First-principles data

## HfInIrMg (F-43m, #216)
SevenNet-0 (machine-learned potential) results
lowest optical-branch frequency at the BZ center (negative for an imaginary mode): 40.57 1/cm

## KZrF5 (Immm), -0.5% biaxial strain in the (001) plane
DFT-PBEsol results
lowest optical-branch frequency at the BZ center (negative for an imaginary mode): 34.78 1/cm
direction-averaged optical dielectric constant: 1.944
directionally averaged long-wavelength refractive index: 1.394

## Nb2Ta2GeSi (P4mm)
DFT-PBEsol results
lowest optical-branch frequency at the BZ center (negative for an imaginary mode): 102.0 1/cm

## HfO₈TiZr₂ (I-42m, #121), +2% biaxial strain parallel to (001)
DFT-PBEsol results
lowest optical-branch frequency at the BZ center (negative for an imaginary mode): 85.09 1/cm

## AsGaHgS (R3m, #160)
DFT-r2SCAN results
lowest optical-branch frequency at the BZ center (negative for an imaginary mode): 32.39 1/cm
orientation-averaged phonon thermal conductivity at 300 K: 3.297 W/(m K)
lattice thermal conductivity perpendicular to the c axis at 300 K: 3.849 W/(m K)
directionally averaged lattice thermal conductivity at 300 K without isotope scattering: 3.324 W/(m K)

## Se₇Si₅ (C2/m, #12)
DFT-r2SCAN results
remark: doubtful: it relaxed to a cell whose proportions differ from the given one's by over 8%
lowest optical-branch frequency at the BZ center (negative for an imaginary mode): 26.36 1/cm

## BaBiHMg (P3m1, #156)
MACE-MPA-0 (machine-learned potential) results
lowest optical-branch frequency at the BZ center (negative for an imaginary mode): 74.36 1/cm

## Co₆CrMo₂Zn₃ (Cmmm, #65), fixed CrMo₂Ir₆Zn₃ cell
DFT-r2SCAN results
lowest optical-branch frequency at the BZ center (negative for an imaginary mode): 89.70 1/cm

## In₃Sn (I4/mmm, #139)
DFT-HSE06 results
remark: doubtful: it relaxed to a cell whose proportions differ from the given one's by over 8%
lowest optical-branch frequency at the BZ center (negative for an imaginary mode): 56.52 1/cm

## S₆Sn₂Zr (R-3, #148), fixed ZrSn₂Se₆ cell
rVV10 results
lowest optical-branch frequency at the BZ center (negative for an imaginary mode): -53.46 1/cm

## LaNi₂ScSn₂ (P-3m1, #164), applied [11-20]–[0001] shear of +1.5%
MACE-MPA-0 (machine-learned potential) results
lowest optical-branch frequency at the BZ center (negative for an imaginary mode): 59.92 1/cm

## Au₂NiZn (Fm-3m, #225)
DFT-PBEsol results
lowest optical-branch frequency at the BZ center (negative for an imaginary mode): 102.9 1/cm

## Ba₃Hf₂O₇ (I4/mmm, #139)
DFT-PBEsol results
lowest optical-branch frequency at the BZ center (negative for an imaginary mode): 61.45 1/cm
direction-averaged optical dielectric constant: 4.567
directionally averaged long-wavelength refractive index: 2.137
refractive index difference ne − no: 0.014

## Al₃PtRu₂ (Cmmm, #65)
DFT-PBEsol results
lowest optical-branch frequency at the BZ center (negative for an imaginary mode): 111.4 1/cm
EPC constant λ: 0.106
electron mean free path at 300 K: 37.70 nm

## CuMg₂Sc₂ (I4/mmm, #139), -1.5% [100] uniaxial strain
DFT-PBEsol results
lowest optical-branch frequency at the BZ center (negative for an imaginary mode): 124.8 1/cm

## Cd₂HgS₄Zn (R3m, #160), +2% [1-100] uniaxial strain
DFT-HSE06 results
lowest optical-branch frequency at the BZ center (negative for an imaginary mode): 28.67 1/cm

## La₂Mn₂O₃Te₂ (I4/mmm, #139), -1.6% biaxial strain parallel to (100)
DFT-PBEsol results
lowest optical-branch frequency at the BZ center (negative for an imaginary mode): 55.92 1/cm

## CuScSi (P6₃/mmc, #194), +0.8% biaxial strain parallel to (0001)
DFT-PBEsol results
lowest optical-branch frequency at the BZ center (negative for an imaginary mode): -170.8 1/cm

## MoO₆Zn₃ (R3, #146), +2% biaxial strain parallel to (0001)
DFT-PBEsol results
lowest optical-branch frequency at the BZ center (negative for an imaginary mode): 57.61 1/cm
direction-averaged optical dielectric constant: 5.213
directionally averaged long-wavelength refractive index: 2.283
refractive index difference ne − no: -0.253

## GeMn₃ (P6₃/mmc, #194)
DFT-r2SCAN results
remark: doubtful
lowest optical-branch frequency at the BZ center (negative for an imaginary mode): 114.8 1/cm

## Cr2AlB (P63/mmc), -1.6% uniaxial strain along [11-20]
DFT-PBEsol results
lowest optical-branch frequency at the BZ center (negative for an imaginary mode): 113.9 1/cm

## VMo2 (I4/mmm)
rev-vdW-DF2 results
lowest optical-branch frequency at the BZ center (negative for an imaginary mode): 201.6 1/cm

## ZrNiAl-type LaPdSn
DFT-HSE06 results
lowest optical-branch frequency at the BZ center (negative for an imaginary mode): 81.96 1/cm

## AsCu₃S₄ (P-43m, #215), +1% [110] uniaxial strain
DFT-PBEsol results
lowest optical-branch frequency at the BZ center (negative for an imaginary mode): 80.12 1/cm